Compound	Space group	Functional	Result
InAl2P2Sb	Cm, No. 8	HSE	calculated band gap 1.70 eV
beryllium cadmium selenide BeCd3Se4	P-43m, No. 215	PET-OMat-S+D3(BJ) (machine-learned potential)	energy of mixing from BeSe and CdSe in the F-43m structure 37.58 meV/atom
Mg2ZnCdSn2O8	Imm2, No. 44	GGA-PBEsol	energy of formation -1.92 eV/atom
strontium bismuth bromide Sr3BiBr3	Pm-3m, No. 221	SG4	bulk modulus 26 GPa